First-principles data

Formula; Symmetry; Theory; Volume [Å³ per atom]
Ba4Zr3O10; I4/mmm; r2SCAN meta-GGA; 15.7